Calculations on tetragonal NbNi2Si3 (P-4m2) (lattice fixed to that of VNi2Si3) with HISS yield a density of states within about 0.2 eV of the Fermi level of 0.277 states/eV per atom. With r2SCAN-L, we obtain for rock-salt tantalum monoxide (lattice fixed to that of TaC) a density of states within about 0.2 eV of the Fermi level of 0.646 states/eV per atom and a mean Fermi velocity of 7.840 10⁵ m/s. Calculations on tetragonal Ta2AuMg (P4/mmm) with PBEsol yield a density of states within about 0.2 eV of the Fermi level of 0.798 states/eV per atom, a mean Fermi velocity of 4.370 10⁵ m/s, a shear modulus (Hill average) of 41.14 GPa, a Young's modulus (Hill average) of 112.2 GPa, an elastic constant C11 of 259.5 GPa and an elastic constant C12 of 72.96 GPa. Calculations on Zn3Si (Cmmm) with PBEsol yield a density of states within about 0.2 eV of the Fermi level of 0.275 states/eV per atom, a mean Fermi velocity of 13.30 10⁵ m/s, a shear modulus (Hill average) of 19.14 GPa, a Young's modulus (Hill average) of 53.64 GPa, a Drude plasma energy (mean over directions) of 11.18 eV and a resistivity times mean free path, ρλ (mean over directions) of 6.202 10⁻¹⁶ Ω m². Calculations on cubic CaLaZn4 (F-43m) with AM05 yield a density of states within about 0.2 eV of the Fermi level of 0.495 states/eV per atom. Calculations on tetragonal La2AsSe (P4/mmm) with MS1 yield a density of states within about 0.2 eV of the Fermi level of 0.381 states/eV per atom and a mean Fermi velocity of 6.842 10⁵ m/s. Calculations on rhombohedral Ti3Mg2 (R-3m) (under biaxial strain of -2.4% in the (0001) plane, other dimensions fixed) with PBEsol yield a density of states within about 0.2 eV of the Fermi level of 1.251 states/eV per atom, a spin polarisation near the Fermi level of 0.26 %, a largest spin moment on one atom of 0.725 μB, an energy relative to the unstrained cell of 12.82 meV/atom and a mean in-plane stress, positive in tension of -4.989 GPa. With r2SCAN, we obtain for monoclinic MoCu (P2_1/m) a density of states within about 0.2 eV of the Fermi level of 0.505 states/eV per atom, a mean Fermi velocity of 4.764 10⁵ m/s, a Drude plasma energy (mean over directions) of 5.654 eV and a resistivity times mean free path, ρλ (mean over directions) of 9.357 10⁻¹⁶ Ω m². With r2SCAN+D3(BJ), we obtain for cubic Cs2RbWBr6 (Fm-3m) a density of states within about 0.2 eV of the Fermi level of 1.383 states/eV per atom. With optB88-vdW, we obtain for trigonal NbWSeTe3 (P3m1) a density of states within about 0.2 eV of the Fermi level of 0.621 states/eV per atom. With r2SCAN, we obtain for rhombohedral Sr2CdCu (R3m) a density of states within about 0.2 eV of the Fermi level of 0.704 states/eV per atom, a mean Fermi velocity of 5.029 10⁵ m/s, a Drude plasma energy (mean over directions) of 4.366 eV, a Drude plasma energy (in the basal plane) of 4.451 eV, a Drude plasma energy (along c) of 4.189 eV and a resistivity times mean free path, ρλ (mean over directions) of 16.65 10⁻¹⁶ Ω m². Calculations on HfZr2S2Se2Te2 (Cm) (+2.4% biaxial strain in the (001) plane, other dimensions held) with rVV10 yield a density of states within about 0.2 eV of the Fermi level of 0.133 states/eV per atom, an energy relative to the unstrained cell of 6.686 meV/atom and a mean in-plane stress, positive in tension of 1.579 GPa. Calculations on rhombohedral Y2Co3Al (R-3m) with HSE06 yield a density of states within about 0.2 eV of the Fermi level of 0.327 states/eV per atom. With r2SCAN+D3(BJ), we obtain for hexagonal zirconium ditelluride (ZrTe2) (P6_3mc) a density of states within about 0.2 eV of the Fermi level of 0.250 states/eV per atom. Calculations on trigonal ordered LaPtSb0.5P0.5 (P3m1) with r2SCAN yield a density of states within about 0.2 eV of the Fermi level of 0.363 states/eV per atom, a Drude plasma energy (mean over directions) of 2.436 eV, a Drude plasma energy (in the basal plane) of 2.858 eV, a Drude plasma energy (along c) of 1.209 eV, a resistivity times mean free path, ρλ (mean over directions) of 34.76 10⁻¹⁶ Ω m² and a resistivity times mean free path, ρλ (in the basal plane) of 26.43 10⁻¹⁶ Ω m². With r2SCAN, we obtain for rhombohedral CuSiAsSe (R3m) a density of states within about 0.2 eV of the Fermi level of 0.065 states/eV per atom. Calculations on Au3AgCu2 (P4/mmm) (on the lattice of Pd3AgCu2) with SG4 yield a density of states within about 0.2 eV of the Fermi level of 0.258 states/eV per atom. With PBEsol, we obtain for rhombohedral Mg4LiAg2 (R-3m) (lattice fixed to that of Mg4PdAg2) a density of states within about 0.2 eV of the Fermi level of 0.358 states/eV per atom. With r2SCAN+SOC, we obtain for monoclinic RuMnTe4 (P2/m) a density of states within about 0.2 eV of the Fermi level of 0.571 states/eV per atom, a largest spin moment on one atom of 3.587 μB and a largest orbital moment on one atom, in size of 0.046 μB. Calculations on tetragonal Y2SiTe (P4/mmm) with PBEsol yield a density of states within about 0.2 eV of the Fermi level of 0.264 states/eV per atom, a mean Fermi velocity of 5.018 10⁵ m/s, a shear modulus (Hill average) of 36.84 GPa, a Young's modulus (Hill average) of 94.27 GPa, an elastic constant C11 of 112.2 GPa and an elastic constant C12 of 81.74 GPa. With PBEsol, we obtain for tetragonal MgZr3 (I4/mmm) (-0.75% (001) biaxial strain) (remark: doubtful: the average over energy may be far from the value at the Fermi level itself, and can even change the other way) a density of states within about 0.2 eV of the Fermi level of 0.764 states/eV per atom. Calculations on tetragonal NiCu4 (I4/m) (+2.4% (001) biaxial strain) with r2SCAN+rVV10 yield a density of states within about 0.2 eV of the Fermi level of 0.413 states/eV per atom, an energy relative to the unstrained cell of 5.459 meV/atom and a mean in-plane stress, positive in tension of 3.087 GPa. Calculations on trigonal Fe2Co3Si (P-3m1) with PBEsol yield a density of states within about 0.2 eV of the Fermi level of 0.912 states/eV per atom, a spin polarisation near the Fermi level of -56.02 %, a shear modulus (Hill average) of 92.39 GPa, a Young's modulus (Hill average) of 243.0 GPa, an elastic constant C11 of 379.0 GPa and an elastic constant C12 of 140.3 GPa. With rSCAN, we obtain for rhombohedral Sc2SbSe (R3m) (lattice fixed to that of Sc2SbTe) a density of states within about 0.2 eV of the Fermi level of 0.752 states/eV per atom and a mean Fermi velocity of 2.532 10⁵ m/s.